Computed values

Q: What does r2SCAN+rVV10 give for NaTl4Cl5 (space group C2/m, monoclinic)?
A: The effective mass of electrons along the crystallographic b axis is 0.34 m0, the electron m* at 14° relative to [10−1] is 0.43 m0 and the electron m* at 6° relative to [101] is 0.50 m0.

Q: What does r2SCAN with spin–orbit coupling give for K3NbTe4 (space group I-43m, cubic)?
A: The Δ_SO is 0.43 eV, the hole-band spin splitting is 0.00 meV and the spin splitting of the conduction band is 0.00 meV.

Task: estimate the DFT-r2SCAN result for EuSi2O2N2 (space group P1, triclinic).
Answer: number of 5d electrons per europium atom in filled states 0.8, occupied Eu 5d band centre relative to the VBM -6.39 eV, number of 4f electrons per europium atom in filled states 6.9, occupied Eu 4f band centre relative to the VBM -0.13 eV, number of 3p electrons per silicon atom in filled states 1.0 and occupied Si 3p band centre relative to the VBM -8.28 eV

Q: What does DFT-r2SCAN give for AgScSnS3 (space group Pnma, orthorhombic)?
A: The atomic volume is 22.5 Å³ per atom.

Q: What does r2SCAN+rVV10 give for Tl3Bi3ZrSe8 (space group R-3m, rhombohedral)?
A: The number of 6s electrons per thallium atom in filled states is 1.9, the occupied Tl 6s band centre relative to the VBM is -4.53 eV, the number of 6p electrons per thallium atom in filled states is 1.0, the number of 6s electrons per bismuth atom in filled states is 2.0, the occupied Bi 6s band centre relative to the VBM is -10.26 eV and the number of 6p electrons per bismuth atom in filled states is 2.3.

Task: estimate the DFT-r2SCAN result for Zr2VAlN (space group P4/mmm, tetragonal).
Answer: real part of the dielectric function at 633 nm 4.8 and imaginary relative permittivity (2nk) at 633 nm 22

Q: What does r2SCAN+rVV10 give for La8SiTe4S3 (space group R-3m, rhombohedral)?
A: The atomic volume is 30.0 Å³ per atom.

Task: estimate the r2SCAN+rVV10 result for Ba3O2Br2 (space group C2/m, monoclinic).
Answer: mean net atomic charge of Ba from Bader analysis 1.50 e, mean net atomic charge of O from Bader analysis -1.44 e and mean net atomic charge of Br from Bader analysis -0.81 e